Computed values

| Crystal | Space group | System | measured | Method | Remark | Result |
|---|---|---|---|---|---|---|
| tetragonal Sr2Ir2AlSi | No. 99 | -4.5% biaxial strain in the (001) plane | - | MACE-MPA-0 (machine-learned potential) | - | E(ε) − E(0) 41.21 meV/atom; average in-plane normal stress (+ tensile, − compressive) -5.638 GPa |
| orthorhombic Al3BSbAs3 | No. 38 | - | - | GGA-PBEsol | - | volume per atom 21.7 Å³/atom |
| tetragonal LuIrSi3 | No. 107 | - | - | PET-OMat-S (machine-learned potential) | - | frequency of the lowest Γ-point optical mode (negative values denote imaginary frequencies) 82.18 cm⁻¹ |
| tetragonal SrPdP | No. 109 | -1.5% uniaxial strain along [100], other dimensions held | - | HSE12 | - | density of states within about 0.2 eV of the Fermi energy 0.310 states/eV per atom; E(ε) − E(0) 1.947 meV/atom; uniaxial stress σ (positive in tension) -1.917 GPa |
| trigonal AlPSiS | No. 156 | - | - | vdW-DF3-opt1 | - | volume per atom 21.2 Å³/atom |
| orthorhombic Ti2NbSn | No. 63 | - | - | PET-OMat-S (machine-learned potential) | without LO-TO splitting | highest-frequency Γ mode without LO–TO splitting 276 cm⁻¹ |
| B3 magnesium selenide | - | - | MgSe (phase not stated): refractive index = 2.48 (at 589 nm) | HSE06+BSE | - | index of refraction at 589 nm (excitons included) 2.434 |
| tetragonal NbAuAl2 | No. 123 | +1% biaxial strain in the (100) plane | - | optB88-vdW | - | volume per atom 16.5 Å³/atom |
| CH5NO2 | Pc | - | - | HSE06+D3(BJ) | - | frequency of the lowest Γ-point optical mode (negative values denote imaginary frequencies) 53.20 cm⁻¹ |
| AlB4N5 | I-4 | +3% biaxial strain in the (001) plane | - | HSE06+BSE | - | index of refraction at 589 nm (excitons included) 2.151 |
| trigonal Ge5Si | No. 156 | +0.8% uniaxial strain along [0001] | - | r²SCAN | - | theoretical E_gap 0.56 eV |
| WZ aluminum arsenide | - | at 1 GPa | AlAs (F-43m) at ambient pressure: smallest direct gap = 2.9 eV (300 K) | HSE06 | - | theoretical lowest direct band-gap energy E_dir 2.588 eV |